First-principles data

orthorhombic ScSbSe2 (Pmc2_1, No. 26), non-spin-polarized | r2SCAN+rVV10 | computed band gap: 1.03 eV
orthorhombic Na2TeI6 (Fddd, No. 70) | HSE06 | computed band gap: 2.39 eV